{"formula": "C DB with three Si nearest neighbours near the interface of SiO2/4H-SiC, polar faces", "case": "0.8 Å into the 4H-SiC from interface 2, the C face, (000-1), of 4H-SiC against SiO2, total charge +1, reaction: C-H + H in a bond of the channel → bare C + H2", "xc": "r2SCAN", "remark": "one path at one site in one model; an end point may not be fully relaxed; the path dips below its start; the same calculation in HSE06 missed its lab check", "energy of the initial state relative to the neutral dangling bond alone, H2 in the gas and a hole at the valence edge of 4H-SiC [eV]": -1.01}